Compound, Space group, Case, Theory, Remark, Result
Mo3P, I-42m, "(110) surface, ending in Mo over 2 Mo", DFT (r2SCAN), -, Δz of surface Mo (positive away from the slab center) -0.38 Å
Sr₃WO₆, C2/m, "(111) face, outermost layer O, subsurface O and O", DFT (r2SCAN), -, Δz of surface O (positive away from the slab center) -0.44 Å
Hf₂CuSb₃, P4̄m2, "(110) face, outermost layer a half-occupied layer of Hf₂Sb₂, subsurface CuSb", DFT (r2SCAN), -, Δz of surface Hf (positive away from the slab center) -1.78 Å; Δz of surface Sb (positive away from the slab center) -0.43 Å
Ba₂MnO₃, C2/c, "(010) face, outermost layer 2 Ba, subsurface 2 O", r²SCAN+U, -, Δz of surface Ba (positive away from the slab center) -0.10 Å
Cu(IO₃)₂, P2₁/m, "(103) face, outermost layer I, subsurface IO₃ (out of Cu₂I₂O₆), 2 O, I, O (out of 3 O), Cu₂IO₃ (out of Cu₂I₂O₆), 2 O, O and I", r²SCAN+rVV10, -, Δz of surface I (positive away from the slab center) -0.37 Å
Pd5AlI2, I4/mmm, "(001) surface, ending in I over 2 Pd", r²SCAN+rVV10, -, Δz of surface I (positive away from the slab center) 0.02 Å
EuTl3, Pm-3m, "(111) surface, ending in EuTl3 over EuTl3", DFT (r2SCAN), -, Δz of surface Tl (positive away from the slab center) 0.02 Å; Δz of surface Eu (positive away from the slab center) 0.01 Å
SrAl₄O₇, C2/c, "(110) face, outermost layer AlO, subsurface O", DFT (r2SCAN), -, Δz of surface Al (positive away from the slab center) -0.41 Å; Δz of surface O (positive away from the slab center) 0.04 Å
Ag₂BiS₃, P1̄, "(1̄11) face, outermost layer AgBi, subsurface 2 S", DFT (r2SCAN), -, Δz of surface Ag (positive away from the slab center) -0.31 Å; Δz of surface Bi (positive away from the slab center) 0.08 Å
Cs₂Na₃TlO₄, P2₁/c, "(100) face, outermost layer Na, subsurface Na and 2 Cs", DFT (r2SCAN), -, Δz of surface Na (positive away from the slab center) -0.10 Å
Y₂MoO₆, P4₂/mnm, "(001) face, outermost layer Y, subsurface 2 O", DFT (r2SCAN), -, Δz of surface Y (positive away from the slab center) -0.42 Å
BaMg₂P₂, P3̄m1, "(0001) face, outermost layer a half-occupied layer of Ba, subsurface P", r²SCAN+rVV10, "The ionisation energy lies outside the usual range, so it may be wrong", Δz of surface Ba (positive away from the slab center) -0.42 Å
brezinaite (Cr₃S₄), C2/m, "(201̄) face, outermost layer S, subsurface Cr", DFT (r2SCAN), -, Δz of surface S (positive away from the slab center) -0.03 Å
Ag2HgGeSe4, I-42m, "(110) surface, ending in half a plane of Ag over Se", r²SCAN+rVV10, -, Δz of surface Ag (positive away from the slab center) -0.99 Å
ZrRh, Cmcm, "(010) surface, ending in Rh over Zr", DFT (r2SCAN), -, Δz of surface Rh (positive away from the slab center) -0.37 Å
Ag₂SiS₃, P2₁/c, "(010) face, outermost layer Ag, subsurface S, a half-occupied layer of S, S, Si and Ag", DFT (r2SCAN), -, Δz of surface Ag (positive away from the slab center) -0.70 Å
La₁₁Mn₃C₁₈, R3̄, "(0001) face, outermost layer La, subsurface La₉Mn₃C₁₈", DFT (r2SCAN), -, Δz of surface La (positive away from the slab center) -0.93 Å
Ti₂Sn₃, Cmce, "(010) face, outermost layer Sn, subsurface Ti, Sn, Ti, Sn and Sn", DFT (r2SCAN), -, Δz of surface Sn (positive away from the slab center) 0.00 Å
Mo3S4, R-3, "(10-11) surface, ending in S over MoS", DFT (r2SCAN), -, Δz of surface S (positive away from the slab center) -0.01 Å
Cd₂Sn₂SbP₃, C2, "(001) face, outermost layer a half-occupied layer of Sb, subsurface Cd", r²SCAN+rVV10, -, Δz of surface Sb (positive away from the slab center) -0.23 Å
alpha-cristobalite SiO₂, P4₁2₁2, "(100) face, outermost layer O, subsurface Si", DFT (r2SCAN), -, Δz of surface O (positive away from the slab center) -0.18 Å
MoN, Pnma, "(101) face, outermost layer N, subsurface 2 Mo", DFT (r2SCAN), -, Δz of surface N (positive away from the slab center) -0.07 Å
Y2IrO6, P21/c, "(011) surface, ending in O over Y, O and O", DFT (r2SCAN), -, Δz of surface O (positive away from the slab center) -0.09 Å
GaVO₄, Cmcm, "(010) face, outermost layer a half-occupied layer of Ga, subsurface 2 O", DFT (r2SCAN), -, Δz of surface Ga (positive away from the slab center) -1.13 Å